Calculated properties

Within DD-PBE0 on HSE06 geometries, the Be-Be pair (BeB–BeB) in h-boron nitride (at the measured lattice, charge -1, spin 1/2, about C2 symmetry, nucleus: N with 3 B at 1.43 to 1.47 Å, 2.44 Å from the atom with the most spin, mean of 2 alike) is found to have an isotropic ¹⁴N hyperfine coupling a of 3.28 MHz, an axial ¹⁴N hyperfine coupling b (A∥ = a + 2b) of 1.94 MHz and a net spin on the atom (in its Voronoi cell) of 0.033 electrons.
Within harmonic transition-state theory on optB88-vdW//rev-vdW-DF2, the reaction Cu(hfac)(cod)* → Cu(hfac)* + cod* on Al-terminated θ-CuAl2(001) precovered with 13.7 H per nm² (1.83 nm² cell, cod: 1,5-cyclooctadiene, hfac: hexafluoroacetylacetonate) (remark: the same calculation in rev-vdW-DF2 missed its lab check on clean surfaces' barriers; the barrier may be too high, as the path starts above the reactants' lowest state; the surface itself rearranges; the layer rearranges into a higher form than its reference, and a lower one may exist; may include a further rebuilding of the surface; the path may rise further; any barrier to entering the layer is left out; only an estimate, as no saddle converged; may be too fast, as any rise to the separated fragments isn't counted; further bonds break past the saddle) is found to have a log10 of the reaction probability per collision from the gas (300 °C, if the layer doesn't block it) of 0.0.
Within HSE06 on r2SCAN geometries, an O atom (bonded to 2 Ga and 2 Zn; to 2 Ga and 1 Zn without the defect; 2.74 Å from the defect) at interstitial H (charge -1; as a hydroxyl; nearest metals Ga at 2.3 Å, Zn at 2.4 Å, Ga at 2.6 Å, Ga at 3.1 Å and Zn at 3.2 Å) in amorphous ternary oxide containing gallium and zinc in a mole ratio of 5 to 1 (remark: such values missed their lab check; a learned potential made the glass; metals trap two of the electrons) is found to have a quadrupole coupling C_Q of ¹⁷O of 5.16 MHz.
thermal ALD MoSi2 from Mo(CO)6 + SiH3Cl (in that order) on Mo/Si-terminated tetragonal MoSi2(110) (doses: 10 Pa for 2 s then 100 Pa for 10 s, with 5 s purges) was studied in a mean-field microkinetic model on rev-vdW-DF2 (worse than guessing on published processes) (remark: this model missed its lab check; growth from the precursor alone may be false; the model has no sink for the precursor's carbon, so any that stays limits growth; some by-products' volatility is assumed; unlimited, CVD-like growth from an endless supply of gas, with solid C favoured; not yet steady), where its net Mo growth per cycle (300 °C) equals 3.8 atoms/nm² and its net Si growth per cycle (300 °C) equals 7.6 atoms/nm².
Within HSE06//r2SCAN+rVV10, the removal of one surface atom as GeF4(g) on H-terminated Ge(111) (one H per top Ge atom) with 7.2 H per nm² replaced by F (1.25 nm² cell) (remark: not checked against measurements; an upper bound; its electronic state is in doubt) is found to have a removal energy (at the easiest site found, with any ligands taken from the surface) of 3.88 eV.
The reaction SiH2Cl2(g) → SiH2Cl* + Cl* (dissociative adsorption; SiH2Cl goes to the N atom and Cl to the Al atom) at two bonded surface atoms (bare Al and bare N) on adsorbate-free AlN(10-10) (1.23 nm² cell) was studied in rev-vdW-DF2//r2SCAN+rVV10 (remark: not checked against measurements), where its adsorption energy before reaction (negative if bound) equals -3.75 eV.
Within binary-encounter-Bethe (BEB) theory on G0W0 levels//ωB97X-D3(BJ), gaseous Ni(CO)2(PMe3) (name: dicarbonyl(trimethylphosphine)nickel) (remark: not checked against measurements) is found to have a peak total electron-impact ionization cross section of 23.8 Å² and an electron energy at the peak of the ionization cross section of 85 eV.
Within ωB97X-D3(BJ), the product complex of the gas-phase protolysis Zr(N(CH<sub>3</sub>)<sub>2</sub>)4 + HI → Zr(N(CH<sub>3</sub>)<sub>2</sub>)3I + HN(CH<sub>3</sub>)<sub>2</sub> (singlet) is found to have a H-N distance (bond that the reaction forms) of 1.02 Å and a H-N Mayer bond order (bond that the reaction forms) of 0.94.